Computed values

1. CsZnBr3 (C2/m), (001) surface, 11.6 Å film: DFT (LDA) EA 2.1 eV
2. Nb<sub>4</sub>Ru (C2/m, no. 12): DFT (r2SCAN) lattice constant a 7.948 Å, b-axis lattice constant 4.589 Å, c lattice constant 5.351 Å, D<sub>calc</sub> 9.254 g/cc, average distance from each atom to its closest neighbor 2.761 Å, average bond length from Nb to its 8 closest atoms 2.810 Å